First-principles data

crystal	space group	case	functional	result
rock-salt PbSe	-	Pt_i defect	DD-RSH-CAM	nearest-neighbour distance d_NN of Pt (neighbour: Se), charge 0 2.40 Å
MgZn3Se4	P-43m	Pt on Mg's site, an ordered alloy	DFT-r2SCAN	nearest-neighbour distance d_NN of Pt (neighbour: Se), charge 0 2.49 Å; off-center distance of the Pt dopant, charge state 0 0.28 Å; nearest-neighbour distance d_NN of Pt (neighbour: Se), charge -1 2.52 Å; off-center distance of the Pt dopant, charge state -1 0.04 Å; nearest-neighbour distance d_NN of Pt (neighbour: Se), charge -2 2.42 Å; off-center distance of the Pt dopant, charge state -2 0.69 Å